{"formula": "cassiterite (tin dioxide)", "case": "v(O) defect, N↑ − N↓ equivalent to 1 μB at q = +1 and 0 μB at q = 0", "xc": "r2SCAN meta-GGA", "configuration-coordinate difference ΔQ between the q = +1 and q = 0 equilibrium geometries [amu^½ Å]": 3.46, "largest single-atom relaxation between charge states +1 and 0 [Å]": 0.17}
{"formula": "CdI2-structured ZnI2 homobilayer in antiparallel AbC AcB stacking", "case": "sites labeled bottom to top, uppercase for anions and lowercase for cations", "xc": "HSE06-D3(BJ) on r2SCAN+rVV10 geometries", "remark": "not checked against measurements", "dipole potential step (upper vacuum relative to lower vacuum) [mV]": 4.9}
{"formula": "a bilayer of HfSSe (S-Hf-Se from the bottom) on SnS2 sliding from AbC AbC to AbC BcA stacking", "case": "sites lettered from the bottom, anions in capitals, strained to a common lattice", "xc": "DFT-LDA", "remark": "not checked against measurements", "a-axis lattice constant [Å]": 3.619, "change in the electrostatic potential offset (upper vacuum plateau minus lower) [mV]": 19.3, "2D ferroelectric polarization (half the magnitude of the out-of-plane dipole change per area on switching) [pC/m]": 0.085, "sliding barrier out of AbC AbC stacking [meV per unit cell]": 28.51, "sliding barrier per area out of AbC AbC stacking [meV/Å^2]": 2.514, "barrier to interlayer sliding from the AbC BcA stacking order [meV per unit cell]": 4.40}
{"formula": "hydroxylated hexagonal La2O3(0001) (10.0 OH/nm²)", "case": "O atom (in HO2; bonded to H and O, and to La of the surface; donating an H bond to O) of the adsorbed product of the step OH* + H2O2 → OOH* + H2O, surface coverage 0.83 nm⁻²", "xc": "PBEsol ΔSCF on r2SCAN+rVV10 geometries", "remark": "its lab check passed, but had no case like this; one of several forms of this termination; the surface is metastable, as it has a lower form; the product may have lower forms; a little less sure, as it converged slowly", "O 1s core-level binding energy (CLBE, from the surface's pre-adsorption vacuum level, aligned to one measured peak) [eV]": 536.52}
{"formula": "surface reaction PH3(a) → PH2(a) + H(a) on the Si termination of hexagonal MoSi2(10-11)", "xc": "harmonic transition-state theory on r2SCAN+rVV10//rev-vdW-DF2", "remark": "the same calculation in rev-vdW-DF2 missed its lab check on barriers; the surface itself rearranges", "log10 of the reverse rate constant in s⁻¹ at 300 °C, per site at unit coverages": -0.3}
{"formula": "a bilayer of ZrSSe (Se-Zr-S from the bottom) on ZrS2 in AbC BaC stacking", "case": "sites lettered from the bottom, anions in capitals, strained to a common lattice", "xc": "DFT-LDA", "remark": "not checked against measurements", "E − E(AbC AcB) [meV per unit cell]": 4.35, "d_int (distance between the layers' facing atomic planes) [Å]": 2.892, "dipole potential step (upper vacuum relative to lower vacuum) [mV]": -48.0, "rigid-layer shear (C) mode frequency [cm⁻¹]": 15.6, "ω_LBM (rigid layers) [cm⁻¹]": 39.2}
{"formula": "C", "sg": "Fd-3m", "case": "Co on C's site, net spin 1 μB at charge 0 and 2 μB at charge -1", "xc": "HSE06 hybrid DFT", "remark": "such values missed their lab check", "reorganization energy in charge state 0, from the optimized geometry of charge state -1 [eV]": 0.23, "electron–phonon coupling strength (Huang–Rhys factor) in charge state 0, from the geometry of charge state -1": 4.5, "effective phonon energy ħΩ in charge state 0, along the 0/-1 configuration coordinate [meV]": 52, "reorganization energy in charge state -1, from the optimized geometry of charge state 0 [eV]": 0.23, "electron–phonon coupling strength (Huang–Rhys factor) in charge state -1, from the geometry of charge state 0": 4.3, "effective phonon energy ħΩ in charge state -1, along the 0/-1 configuration coordinate [meV]": 53}
{"formula": "the aqueous cleavage of the Si-O bond of Si(OSiH3)(CH3)2-OSiH3 (a cluster model of a low-k organosilicate) by H2F3⁻", "case": "3 further explicit waters, etchant at 1 mol/L, associative path", "xc": "ωB97M-V/SMD//B3LYP-D4", "remark": "this method missed its lab check", "relative electronic energy of the pre-reactive complex (separated reactants set to zero) [kJ/mol]": -30.0, "ΔE_el(separated reactants → TS1, Si–F formation + 2 H transfers) [kJ/mol]": 8.4, "electronic energy of the intermediate (IM, adduct) relative to the separated-reactant asymptote [kJ/mol]": -3.2, "ΔE_elec of the Si–O bond-breaking transition state TS2 vs. separated reactants [kJ/mol]": 0.6, "electronic energy ΔE of the product complex referenced to the free reactants [kJ/mol]": -39.9}
{"formula": "product adduct in the gas-phase ligand-exchange reaction of TiF4 with SiCl(CH3)3 to give TiClF3 and SiF(CH3)3", "case": "singlet state", "xc": "ωB97M-V//ωB97X-D3(BJ)", "remark": "not checked against measurements", "enthalpy change from the free reactants at 298 K [kJ/mol]": -43.7}
{"formula": "gaseous BMe2(NC4H8)", "case": "name: dimethyl(pyrrolidino)borane", "xc": "binary-encounter-Bethe (BEB) theory on Hartree-Fock orbitals with an ωB97M-V threshold", "remark": "not checked against measurements", "total electron-impact ionization cross section Q_ion(10 eV) [Å²]": 0.221, "total electron-impact ionization cross section Q_ion(12 eV) [Å²]": 0.592, "total electron-impact ionization cross section Q_ion(15 eV) [Å²]": 2.03, "total electron-impact ionization cross section Q_ion(20 eV) [Å²]": 6.29, "total electron-impact ionization cross section Q_ion(30 eV) [Å²]": 12.7, "total electron-impact ionization cross section Q_ion(50 eV) [Å²]": 18.3}
{"formula": "bare Ge(100), with buckled dimers (p(2×2))", "case": "N atom (in C4H13N2Si; bonded to 2 C and Si, and to Ge of the surface) of the adsorbed product of the step SiH(NMe2)3 → SiH(NMe2)2* + NMe2*, coverage 0.78 per nm²", "xc": "PBEsol ΔSCF on r2SCAN+rVV10 geometries", "remark": "its lab check passed, but had no case like this; the product may have lower forms", "N 1s core-level binding energy (CLBE, from the surface's pre-adsorption vacuum level, aligned to one measured peak) [eV]": 404.45}
{"formula": "OsAl", "sg": "Pm-3m", "case": "Pt on Os's site, rich limits set by the pure elements or spontaneous vacancies, ignoring other compounds", "xc": "r2SCAN meta-GGA", "remark": "not checked against measurements", "solution energy of Pt under Os-rich conditions, relative to bulk Pt [eV]": -1.70, "solution energy of Pt under Al-rich conditions, relative to bulk Pt [eV]": -2.59}
{"formula": "amorphous In-Ga-Zn oxide (In:Ga:Zn = 2:3:1)", "case": "O atom (bonded to 1 In and 2 Ga; 2.74 Å from the defect) (the higher in coupling of 2 such) at interstitial H (charge -1; as H on metal; nearest metals In at 1.9 Å, In at 2.0 Å, Ga at 3.0 Å, Ga at 3.2 Å and In at 3.4 Å)", "xc": "LAK on r2SCAN geometries", "remark": "such values missed their lab check; a learned potential made the glass; the structure isn't a minimum in HSE06; usually not the lowest form at this charge", "C_Q(¹⁷O) [MHz]": 5.16}
{"formula": "cyclo[CCH2CH2CHCHCH2CH2CH] adsorbed on Ir(111) precovered with 3.7 N per nm²", "case": "1.61 nm² cell", "xc": "RPBE//rev-vdW-DF2", "remark": "the same calculation in rev-vdW-DF2 missed its lab check on clean surfaces; the clean surface's cell may differ in width", "adsorption energy difference from the bare surface (positive if weaker) [eV]": 0.31}
{"formula": "reaction Ni(CH2CHCH2)(Cp)* + H* → Ni(CH2CHCH2)* + CpH* on Al-terminated Ni2Al3(10-11)", "xc": "rev-vdW-DF2", "remark": "this method missed its lab check; the path may rise further; only an estimate, as no saddle converged", "E_TS − E_IS, with the reactants adsorbed separately as the initial state [eV]": 0.39}
{"formula": "SnS-type SiTe monolayer", "case": "with no polar displacement, on the polar form's lattice", "xc": "r2SCAN+rVV10", "remark": "not checked against measurements; the gap closes away from the polar form, so it's sensitive to the k-mesh; the gap closes, so it's sensitive to the k-mesh", "energy relative to the polar phase [meV per 4-atom cell]": 145.55}